DFT results

Neutral Ti on the Nb site (Ti_Nb) in TiNbGaC (P63mc, #186) (32-site supercell, all Δμ = 0 relative to the elemental phases) was studied in vdW-DF2 (remark: doubtful: it includes the strain energy of another functional's geometry), where its defect formation energy equals -0.53 eV.
Within PBEsol, the (101) surface of PdZnIn4 (P4/mmm) (14.8 Å film) is found to have a workfunction of 4.10 eV.
The (110) surface plane of Mg2ZnO3 (Cmc21, #36) (slab thickness = 9.8 Å) was studied in SevenNet-l3i5 (machine-learned potential), where its specific surface energy equals 1.10 J/m2.
The (110) surface plane of ordered In0.5Ga0.5Sb (Pmc21, #26) (slab thickness = 11.6 Å) was studied in HISS, where its calculated E_g (direct) equals 1.381 eV. As measured, bulk In0.5Ga0.5Sb (alloy, F-43m) has a band gap of 0.43 eV.
The (110) surface plane of Mg3Sc4Cu (P4/mmm, #123) (slab thickness = 9.2 Å) was studied in PBEsol, where its workfunction equals 3.55 eV.
PtCu2Zn3 (P-3m1, #164) was studied in r2SCAN, where its lattice constant a equals 4.218 angstrom and its unit cell dimension c equals 10.28 angstrom.
Within HSE06, the (010) surface plane of MnZnF4 (P21/c, #14) (slab thickness = 7.2 Å) (remark: not the ground state) is found to have a specific surface energy of 0.50 J/m2.
Within r2SCAN, CsZnBr3 (C2/m, #12) is found to have a formation enthalpy of -1.61 eV/atom.
Within rVV10, a 2D sheet of Ni5AsTe2 (I4/mmm, #139) (3 layers thick) is found to have a workfunction of 4.28 eV.
A neutral vacant Pb site (Va_Pb) (site 2 of 4) in ordered Pb2SnS1.5Se1.5 (Pmm2, #25) (24-site supercell, all Δμ = 0 relative to the elemental phases) was studied in optB88-vdW (remark: doubtful: it includes the strain energy of another functional's geometry), where its defect formation energy equals 1.85 eV.
HfSnPtS6 (P312, #149) was studied in r2SCAN+rVV10, where its calculated bandgap equals 1.60 eV.
The (001) surface plane of anticotunnite magnesium silicide (slab thickness = 8.0 Å) was studied in PBEsol, where its DOS within ~0.2 eV of E_F equals 0.205 states/eV per atom.